At the HISS level, a-In-Mg-O (In:Mg = 5:1) containing an H_i defect (remark: a learned potential made the glass; not checked against measurements; some of its traps are shallow in r2SCAN, and may ionise in a larger cell) shows a site-to-site standard deviation of the energy difference between the OH configuration with two adjacent trapped electrons and the hydride configuration (q = -1) of 0.53 eV.